Simulation summary

With PBEsol on r2SCAN+rVV10 geometries, we obtain for a substrate-free ZrO2 film 6 cation layers thick, cut parallel to the (-111) plane of the monoclinic P21/c crystal (with 2 H2O taken up on each face, doped with 1 Ti for Zr per 44 Å² cell, dopants in the second cation layer) (remark: not checked against measurements) an E_sol vs. TiO2 (rutile, consumed) and ZrO2 (monoclinic, released) of 0.336 eV per Ti.